DFT results

crystal; symmetry; system; theory; remark; shortest B–N bond in the B dislocation core [angstrom]; max. B-N bond length, B core [angstrom]; minimum B-B bond length at the B core [angstrom]; max. B-B bond length, B core [angstrom]
cubic boron nitride; F-43m; interstitial-type Frank partial dislocation, (111) stacking fault bounded by 1/3⟨111⟩ partials running along ⟨110⟩, minimum-energy core found, arrayed dipoles with a core-to-core spacing of 12 Å; DFT-r2SCAN; "not checked against measurements; the cell has little or no gap, so it may not be converged"; 1.47; 1.70; 1.64; 2.02